Computed values

DFT-PBEsol predicts that a neutral yttrium vacancy defect (next to 3 Ge and 3 Te) in Y<sub>8</sub>GaGe<sub>3</sub>Te<sub>4</sub> (R-3m, rhombohedral) (32-atom cell, from the pure elements) has a formation energy E<sub>f</sub> of 4.59 eV.
DFT-r2SCAN predicts that a two-dimensional crystal of CaPS<sub>3</sub> has a VBM depth below vacuum of 7.15 eV.
DFT-r2SCAN predicts that the ZrTiO<sub>4</sub> (001) surface (C2/m, monoclinic) (21.7 Å film) has an E<sub>surf</sub> of 1.40 J m-2.
DFT-PBEsol gives LiAgCdGeSe3Te (P1) an average volume per atom of 26.1 Å³ per atom.
DFT-r2SCAN gives MnCoO<sub>4</sub> (C2/m, monoclinic) a max. atomic spin moment m<sub>s</sub> of 2.678 μ_B.
DFT-HSE06 predicts that Bi substituting for Sn (site 2 of 2) in CaLaRu2Sn2 (P4mm) (1 in 8) has a DOS near E<sub>F</sub> (about ±0.4 eV) of 0.421 states/eV per atom.
DFT-HSE06 predicts that phosphorus-site gold in Ag<sub>3</sub>PSe<sub>4</sub> (Pmn2<sub>1</sub>, orthorhombic) (1 in 4) has a substitution energy E<sub>sub</sub> of 2.90 eV.
rVV10+SOC gives the (11-20) surface of BaBePH (P3m1) (6.0 Å film) a CBM depth below vacuum of 2.69 eV.
rVV10 predicts that phosphorus-site sulfur (3-fold site) in RhNiP (P31m, trigonal) (1 in 9) (remark: doubtful: it includes the strain energy of another functional's geometry) has a substitution energy E<sub>sub</sub> of 0.82 eV.
DFT-PBEsol gives lanthanum-site barium in orthorhombic LaGaO<sub>3</sub> (1 in 8) (remark: doubtful: the moment doesn't fit the electron count, so bands are partly filled on this k-mesh) a net spin magnetic moment per cell of 0.725 μ_B and a max. atomic spin moment m<sub>s</sub> of 0.067 μ_B.
HSEsol predicts that a two-dimensional crystal of Mn<sub>2</sub>CoO<sub>6</sub> (C2/m, monoclinic) (2 layers) (remark: not the ground state) has a computed band gap of 2.56 eV.
DFT-HSE06 predicts that neutral antisite rhodium on the niobium sublattice (8-fold site) in Nb<sub>6</sub>WRh (I4/mmm, tetragonal) (32-atom cell) has a DOS near E<sub>F</sub> (about ±0.4 eV) of 0.581 states/eV per atom.